crystal & system & theory & remark & RA_↑ [fΩ m²] & spin-down RA product [fΩ m²] \\
\hline
cobalt at a Σ7 (321)[$\bar{1}$11] symmetrical tilt grain boundary in face-centered cubic iridium & substitutional at Ir site, 1.21 solute atoms/nm² & PBEsol + Landauer transport & the same calculation in r2SCAN missed its lab check on pure metals' clean boundaries; what a magnetic solute adds depends strongly on the functional; may not be converged & 1.52 & 1.48 \\